KNaAu2S2 (Amm2) / vdW-DF / direction-averaged hole mass mh (harmonic mean): 1.088 m0
MgTiSe3 (R-3) / DFT-r2SCAN / direction-averaged hole mass mh (harmonic mean): 0.359 m0
NaLi2F3 (Immm, no. 71) / DFT-HSE06 (remark: doubtful) / direction-averaged hole mass mh (harmonic mean): 2.321 m0
HfMoWO8 (P3m1, no. 156) / DFT (LDA) (remark: doubtful) / direction-averaged hole mass mh (harmonic mean): 3.272 m0
ordered Ba0.5Sr0.5La2ZnO5 (I422, no. 97) / PBEsol+D3(BJ) / direction-averaged hole mass mh (harmonic mean): 1.010 m0
AuGeAs (R3m, no. 160) / DFT-r2SCAN / direction-averaged hole mass mh (harmonic mean): 0.215 m0
strontium thiogallate (I422, no. 97) / DFT-PBEsol / direction-averaged hole mass mh (harmonic mean): 0.828 m0 / Hill shear modulus: 24.04 GPa / E_Hill: 59.74 GPa / elastic stiffness coefficient c11: 60.70 GPa / elastic stiffness coefficient c12: 22.76 GPa
SrYCuS3 (Cmcm, no. 63) / DFT (LDA) / direction-averaged hole mass mh (harmonic mean): 0.535 m0
Fr3Cs3H2Cl4 (C2/m, no. 12) / DFT-PBEsol (remark: doubtful) / direction-averaged hole mass mh (harmonic mean): 6.743 m0
SrAl2SnO6 (R-3, no. 148) / DFT-r2SCAN / direction-averaged hole mass mh (harmonic mean): 1.932 m0 / highest Γ-point phonon frequency of the simulation cell: 649.5 cm-1
BaCaOS (P6_3mc, no. 186) / DFT-HSE06 (remark: doubtful) / direction-averaged hole mass mh (harmonic mean): 2.631 m0
ordered Sc0.2In0.8N (I4/m, no. 87) / DFT-r2SCAN / direction-averaged hole mass mh (harmonic mean): 0.550 m0
BeZn2CdS4 (P-42m) / TASK / direction-averaged hole mass mh (harmonic mean): 0.506 m0
rubidium dichloroiodide (R-3m, no. 166) / LDA (VWN) / direction-averaged hole mass mh (harmonic mean): 1.415 m0
ScInS2 (R-3m, no. 166) / DFT-PBEsol (remark: doubtful: the gap is so narrow that the bands may be inverted) / direction-averaged hole mass mh (harmonic mean): 0.248 m0
Pb3CdSe4 (C2/m, no. 12) / mBJ / direction-averaged hole mass mh (harmonic mean): 0.285 m0